DFT results

PBEsol predicts that P at the Σ5 symmetric tilt grain boundary on the (210) plane with [001] tilt axis in fcc Rh (solute concentration at the boundary of 1 atom/0.81 nm²) (remark: the same calculation in r2SCAN missed its lab check) has a ΔE_seg for the most stable segregation site, bulk Rh substitutional reference (negative = attractive) of -1.90 eV.